Computed values

formula; space group; system; method; remark; result
BaIPZr (11-20) surface; R3m, #160; t_film = 4.1 Å; GGA-PBEsol; -; "nearest-neighbor distance averaged over all atoms 2.750 Å; slab thickness between the outermost nuclei 2.598 Å; shortest interatomic contact 2.526 Å"
indium monoantimonide-I (110) surface; -; t_film = 7.0 Å; r²SCAN; -; "nearest-neighbor distance averaged over all atoms 2.833 Å; slab thickness between the outermost nuclei 5.173 Å; shortest interatomic contact 2.820 Å"
Sc2Pt3Si2; -; (010) film, about 13 Å thick, with Hf for the outermost Sc; GGA-PBEsol; -; "nearest-neighbor distance averaged over all atoms 2.532 Å; out-of-plane distance between the outermost atoms 11.65 Å; first-neighbor distance from a substitutional site to the film's host atoms 2.756 Å"
B20 nickel monosilicide (110) surface; -; t_film = 9.6 Å; GGA-PBE; -; "nearest-neighbor distance averaged over all atoms 2.318 Å; slab thickness between the outermost nuclei 9.123 Å; shortest interatomic contact 2.271 Å"
D022 NbPd3 (100) surface; -; t_film = 7.9 Å; GGA-PBE; -; "nearest-neighbor distance averaged over all atoms 2.675 Å; slab thickness between the outermost nuclei 5.939 Å; shortest interatomic contact 2.652 Å"
GaGeSbTe4; R3m, #160; 2D slab, 2-layer; rVV10; -; "nearest-neighbor distance averaged over all atoms 2.916 Å; out-of-plane distance between the outermost atoms 25.01 Å; average layer-to-layer distance 13.90 Å"
C3HfNbTa (010) surface; Imm2, #44; t_film = 6.7 Å; r²SCAN; -; "nearest-neighbor distance averaged over all atoms 2.188 Å; slab thickness between the outermost nuclei 4.609 Å; shortest interatomic contact 2.087 Å"
fluorite-type cobalt disilicide (110) surface; -; t_film = 9.5 Å; GGA-PBE; -; "nearest-neighbor distance averaged over all atoms 2.306 Å; slab thickness between the outermost nuclei 7.591 Å; shortest interatomic contact 2.304 Å"
PdNi; R-3m; (11-20) surface, 8.0 Å film; GGA-PBEsol; -; "nearest-neighbor distance averaged over all atoms 2.486 Å; slab thickness between the outermost nuclei 6.694 Å; shortest interatomic contact 2.395 Å"
BiGaIrNi (100) surface; Pmn21, #31; t_film = 5.9 Å; r²SCAN; -; "nearest-neighbor distance averaged over all atoms 2.501 Å; slab thickness between the outermost nuclei 4.328 Å; shortest interatomic contact 2.432 Å"
MoTaW (11-20) surface; P3m1, #156; t_film = 11.3 Å; GGA-PBE; -; "nearest-neighbor distance averaged over all atoms 2.708 Å; slab thickness between the outermost nuclei 9.105 Å; shortest interatomic contact 2.661 Å"
HfMoN2 (11-20) surface; P-6m2, #187; t_film = 4.5 Å; GGA-PBE; -; "nearest-neighbor distance averaged over all atoms 2.047 Å; slab thickness between the outermost nuclei 3.004 Å; shortest interatomic contact 2.021 Å"
TiNiSi; F-43m; (110) surface, 3.9 Å film; GGA-PBEsol; -; "nearest-neighbor distance averaged over all atoms 2.261 Å; slab thickness between the outermost nuclei 1.902 Å; shortest interatomic contact 2.215 Å"
CoNiSi4; R-3m; (11-20) surface, 5.6 Å film; LDA; -; "nearest-neighbor distance averaged over all atoms 2.276 Å; slab thickness between the outermost nuclei 3.809 Å; shortest interatomic contact 2.256 Å"
AsB2GaN2 (010) surface; Cm, #8; t_film = 6.0 Å; LDA; doubtful: the cells may differ in a second way, such as a distortion that only some of them made, so their differences needn't come from the stated change; "nearest-neighbor distance averaged over all atoms 1.606 Å; slab thickness between the outermost nuclei 7.234 Å; shortest interatomic contact 1.404 Å"
RuCoAl4; R-3m; (11-20) surface, 6.1 Å film; GGA-PBEsol; -; "nearest-neighbor distance averaged over all atoms 2.413 Å; slab thickness between the outermost nuclei 4.260 Å; shortest interatomic contact 2.366 Å"